Formula, Symmetry, Method, Average imaginary part of the interband relative permittivity (800–2500 nm)
tetragonal LaRuAsO, "P4/nmm, tetragonal", r²SCAN, 4.2
hexagonal Fe3GaGe2 (iron gallium germanide), "P6/mmm, hexagonal", r²SCAN, 30